rev-vdW-DF2 predicts that an adlayer of RhCp on Rh(211) (A = 1.07 nm²) has a work function of the adsorbate-covered surface at 0.9 per nm² of 4.34 eV, a Δq_Bader per adsorbate (mean, negative for electron gain) at 0.9 nm⁻² of 0.22 e, a work function of the adsorbate-covered surface at 1.9 per nm² of 3.95 eV, a Δq_Bader per adsorbate (mean, negative for electron gain) at 1.9 nm⁻² of 0.15 e, a work function of the adsorbate-covered surface at 2.8 per nm² of 3.73 eV and a Δq_Bader per adsorbate (mean, negative for electron gain) at 2.8 nm⁻² of 0.00 e.